First-principles data

an isolated Mo adatom on Cu(111) with 25% Zn in the top layer was studied in r2SCAN+rVV10 (remark: not checked against measurements; the added element's arrangement is assumed), where its adatom migration barrier for hopping in the most favourable direction equals 0.196 eV.